C impurity at the Σ5 (310)[001] symmetric tilt grain boundary in face-centered cubic Cu, ground-state interstitial site, Γ = 1/0.81 atoms/nm²
functional: r2SCAN
remark: this method missed its lab check
segregation energy from an interstitial site in bulk Cu (negative if bound): -0.96 eV